DFT results

In6Sb3Te2Se in No. 12 | HSE06 | formation energy from the elements: -0.23 eV atom⁻¹